First-principles data

At the r²SCAN level, Sn migration by the vacancy mechanism in VN (P-6m2) (on N's site, paired with a vacancy of N) (remark: a structure wasn't relaxed in its final electronic state) shows a Bader atomic charge of tin in the transition-state configuration of -0.30 e, a transition-state tin magnetic moment of 0.04 μ_B, a saddle-point relaxation volume of 23.3 Å³, a d_min(Sn-V) at the TS of 2.30 Å and a d_min(Sn-N) at the TS of 2.69 Å.
According to r2SCAN on r2SCAN+rVV10 geometries, a Sn atom (in C6H18N3Sn; bonded to 3 N, and to 2 O of the surface) of the adsorbed product of the step O-H* + Sn(NMe2)4 → O-Sn(NMe2)3* + HNMe2 on hydroxylated wurtzite ZnO(10-10), with 3.0 terminal OH, 3.0 bridging OH and 3.0 H2O per nm² (coverage 0.75 per nm²) (remark: the product may have lower forms) has an initial-state Bader charge of Sn (no core hole) of 2.27 e, a Bader charge of Sn with the core hole (hole charge included) of 2.50 e and an adsorbate Bader electron gain in the core-hole state (overstates charge transfer) of 0.26.
At the r²SCAN level, a Sn_Ga-V_As pair in gallium monoarsenide (charge +2, atom: Sn with 3 As at 2.69 to 2.70 Å, part of the defect) shows a ground-state partial charge on tin from Bader analysis of 0.49 e.
At the r²SCAN level, a Nb_Hf-Sn_Hf pair in monoclinic hafnium(IV) oxide (charge +1, atom: Sn with 7 O at 2.02 to 2.52 Å, part of the defect) shows a ground-state partial charge on tin from Bader analysis of 2.56 e.
According to r²SCAN, an interstitial Sn impurity in hydrogenated silicon carbonitride dielectric (amorphous SiCN:H, [H] = 21 at.%) (charge state q = +1, lowest-energy site per supercell, averaged over supercells) (remark: the glass is a bond-switching model; the guest binds to a flaw of the glass in some cells; charge or spin leaves the guest in some cells) has a net Bader charge of Sn of 1.33 e and a total spin magnetic moment of 1 μ_B.
According to r²SCAN, cleavage fracture on a (111) plane decorated with Sn_Cu substitutional defects in copper (Fm-3m) (6.03 Sn atoms/nm² (1 per 3 primitive in-plane cells), charge-neutral supercell, cleavage plane between atomic layers 2.06 Å apart, Sn in the crystal prior to cleavage) has a Sn Bader charge of 0.37 e and a nearest Sn–Cu separation of 2.527 Å.